Mg2Pt5CuB2 [P4/mbm]; r2SCAN; ΔE_f -0.57 eV per atom
RbKCeF6 [P-31c]; r2SCAN; average Bader volume per Rb atom 27.7 Å3; average Bader volume per K atom 20.2 Å3; average Bader volume per Ce atom 16.0 Å3; average Bader volume per F atom 19.3 Å3